DFT results

| Formula | Symmetry | System | Method | Remark | Result |
|---|---|---|---|---|---|
| monoclinic HfO2 | - | Ta_Hf-Y_Hf pair, charge -1, spin 1/2, about C1 symmetry, nucleus: O with 1 Hf at 2.00 Å, 1 Ta at 2.02 Å and 1 Y at 2.28 Å, 2.02 Å from the atom with the most spin | DD-PBE0 on HSE06 geometries | - | ¹⁷O Fermi contact term 4.54 MHz; ¹⁷O anisotropic HFCC A_aniso (A∥ = A_iso + 2A_aniso) -3.71 MHz; electric quadrupole interaction constant eQV_zz/h of O-17 -1.92 MHz; ∫(ρ↑ − ρ↓) dV over the atom's Voronoi cell 0.039 electrons |
| α-cristobalite SiO2(101) surface with 4.9 single silanol groups per nm² | - | C atom (in C8H21N2Sn; bonded to 3 H and C; one of 3 alike) of the adsorbed product of the step O-H* + Sn(tBu)(NMe2)3 → O-Sn(tBu)(NMe2)2* + HNMe2, at a coverage of 0.61/nm² | HSE06 ΔSCF on r2SCAN+rVV10 geometries | its lab check passed, but had no case like this; the product may have lower forms | C 1s core ionization energy (relative to the vacuum level of the surface with no adsorbate, calibrated using one experimental peak) 290.60 eV |
| the reaction SiICH2CHCH2* → SiCH2CHCH2* + I* on Co/Si-terminated CoSi2(110) | - | - | optB88-vdW//rev-vdW-DF2 | not checked against measurements; the surface itself rearranges | ΔE_rxn (species adsorbed separately) 0.15 eV |
| wurtzite GaN | P63mc | Fe on Ga's site next to Li on Ga's site, charge -2, spin 5/2, about Cs symmetry, nucleus: Ga with 4 N at 1.88 to 1.98 Å, 3.15 Å from the atom with the most spin, mean of 2 alike | HSE06 | - | e²qQ/h for ⁶⁹Ga -24.0 MHz; quadrupolar asymmetry parameter ηQ 0.11; ∫(ρ↑ − ρ↓) dV over the atom's Voronoi cell 0.007 electrons; s-orbital spin population in the atom's PAW sphere 0.002 electrons; integrated p spin density inside the atomic PAW sphere 0.003 electrons; integrated d spin density inside the atomic PAW sphere 0.003 electrons |
| reaction Mn(SiH3)(CO)5(g) + e⁻ → Mn(CO)5(g) + SiH3⁻(g) | - | - | ωB97M-V//ωB97X-D3(BJ) | not checked against measurements | 0 K thermochemical limit for the reaction 1.25 eV |
| free-standing Hf0.5Zr0.5O2 slab (parent phase: antipolar orthorhombic Pbca, orientation: (001), cation layers: 6) | - | indexed on a 10.0 × 5.2 × 5.1 Å cell, Hf and Zr in alternate planes, bare, doped with 1 Ge for Hf per 53 Å² cell, dopants in the second cation layer | one-shot HSE06 on r2SCAN+rVV10 orbitals and geometries | not checked against measurements | dopant solution energy (source: rutile GeO2, sink: monoclinic HfO2) 0.203 eV per Ge |
| tetragonal (P42/nmc) ZrO2 co-doped with 6.25 at.% La and 6.25 at.% V (cation basis) | - | σ = 0, single SQS configuration, Zr28La2V2O64 | r2SCAN | the same calculation in r2SCAN+rVV10 missed its lab check | energy relative to the m-phase -12.7 meV per formula unit |
| α-BeO | - | point defect Zn_Be, net charge -2 e | HSE06 (partly with r2SCAN force constants) + T-matrix | not checked against measurements; the defect's scattering is probably a little low; a charged defect's resonance can depend on the cell's size | lowest-lying phonon scattering resonance frequency, phase-shift derived, sharp or broad 4.0 THz |
| non-passivated (11-20) surface of 4H-SiC | - | C atom (bonded to 3 H and C) of intact adsorbed EtOH, at a coverage of 0.93/nm² | PBEsol ΔSCF on r2SCAN+rVV10 geometries | not checked against measurements; at best metastable, as a reacted form is lower | C 1s BE shift relative to the free EtOH molecule (C bonded to 3 H and C) 0.11 eV |
| ZnO | - | point defect Os_Zn, spin state with total moment 1 μB for defect charge +3 and 0 μB for defect charge +2 | r2SCAN | the carrier changes its orbital on the way; from an extrapolated curve; such barriers missed their lab check, and real ones can be far lower | classical activation energy for electron capture at charge +3, from the CC diagram 0.02 eV |
| Si(100)-(2×1), with one F on each dimer atom | - | etch step (*Si)2(*SiF)SiF + HF(g) → (*Si)2SiF2 + *SiHF (HF breaking the Si-Si dimer bond), 1.18 nm² cell | ωB97M-V//r2SCAN+rVV10 | not checked against measurements | binding energy of the reactant on the surface before reaction (negative if bound) -0.41 eV |
| fluorinated bixbyite In2O3(111) surface (3.4 bridging F/nm²) | - | C atom (in C5HF6O2; bonded to 3 F and C; one of 2 alike) of reacted hexafluoroacetylacetone (enol) (split into C5HF6O2 (on In) and H (on O)), at a coverage of 0.56/nm² | PBEsol ΔSCF on r2SCAN+rVV10 geometries | not checked against measurements; other products may be lower | core-level C 1s binding-energy shift relative to C bonded to 3 F and C in gaseous Hhfac, a mean over 2 such atoms -1.11 eV |